Computed values

With PBE, we obtain for a 2D form of Mg1 O2 Sn1 a mean distance to the closest neighbouring atom of 2.066 angstrom, a vertical distance between the top and bottom atoms of 1.476 angstrom, a lattice parameter a of 3.936 angstrom and an average distance from the Mg site to its 4 nearest neighbors of 1.999 angstrom.

Calculations on Ir1 Si2 V1 (Pmc2₁) (-3% biaxial strain in the (001) plane) with PET-MAD-S 1.6 (machine-learned potential) yield an average volume per atom of 13.2 Å3/atom.

With PET-OMat-S (machine-learned potential), we obtain for C1 Sn3 (P4̄m2) an average volume per atom of 25.0 Å3/atom.

With PBE, we obtain for Na2Bi2S3Se (Imm2) (-3.6% uniaxial strain along [010]) a lattice parameter a of 5.758 angstrom, a b-axis length of 5.586 angstrom, a c of 12.08 angstrom, a D_calc of 5.463 g cm⁻³, a mean distance to the closest neighbouring atom of 2.801 angstrom and a smallest first-neighbour distance of sodium of 2.795 angstrom.

Calculations on Fe1 Mn2 Pt1 (Pmmm) with PET-OMat-S (machine-learned potential) (remark: not the ground state) yield an E_f of -0.09 eV/atom.

Calculations on Ti2Pd3AlI2 (I-4m2) with PBE+D3(BJ) yield an E_f of -0.56 eV/atom.

With PBE, we obtain for GaAlSb2 (R3m) (+1% biaxial strain in the (0001) plane) a perpendicular strain ε_⊥ along the (0001) normal of -0.476 %.

Calculations on Hf2 N4 W1 Zr1 (P3̄m1) with PBEsol yield an average volume per atom of 11.4 Å3/atom.

With PBEsol, we obtain for Co3 Ru1 (R3̄m) (-1% biaxial strain in the (0001) plane) a perpendicular strain ε_⊥ along the (0001) normal of 0.555 %.

With r2SCAN, we obtain for Ba2 In1 Sb1 Se5 (Cmc2₁) a computed E_g (direct) of 1.605 eV.

Calculations on Ge5 Si1 (P3̄m1) with PBEsol yield a bulk modulus B_0 of 73 GPa.

Calculations on Al1 As1 Ga1 N1 (Pmm2) (+1.5% uniaxial strain along [100]) with rSCAN yield a ΔE vs. the undeformed cell of 1.705 meV/atom and an applied uniaxial stress (σ > 0 for tension) of 2.350 GPa.